Within r2SCAN, trigonal Mg2SrS3 in P-3m1 is found to have a formation enthalpy of -1.87 eV/atom.